Crystal; System; Theory; Remark; Result
vapor-phase ligand metathesis of MoO2I2 with AlCl3 giving MoO2ClI and AlCl2I; -; collision-limit rate theory on PBE0-D3(BJ)//ωB97X-D3(BJ); "not checked against measurements; no saddle was found, and the real rate may be far lower"; "upper limit to log₁₀ k at 100 °C (high-pressure limit, k in cm³ molecule⁻¹ s⁻¹) -10.5; upper limit to log₁₀ k at 200 °C (high-pressure limit, k in cm³ molecule⁻¹ s⁻¹) -10.2; upper limit to log₁₀ k at 300 °C (high-pressure limit, k in cm³ molecule⁻¹ s⁻¹) -10.0; upper limit to log₁₀ k at 400 °C (high-pressure limit, k in cm³ molecule⁻¹ s⁻¹) -9.9"
clean TiN(100); "reaction Mo(PhEt)2 → Mo(PhEt)* + PhEt* (Mo(PhEt)2 = bis(ethylbenzene)molybdenum) at a full inhibitor layer of acetylacetone (enol) (bound by Hacac → C5H7O2* + ½ H2; 3.4 per nm²), less one molecule per cell,, surface cell area 1.78 nm²"; rev-vdW-DF2//r²SCAN+rVV10; "not checked against measurements; from a constrained structure, not a true saddle; its electronic state is in doubt"; activation barrier relative to the adsorbed state 5.73 eV